rubidium tetrabromoaurate (P2_1/c) | r2SCAN+rVV10 | nearest-neighbour Au–Br distance: 2.44 Å | nearest-neighbour Rb–Br distance: 3.49 Å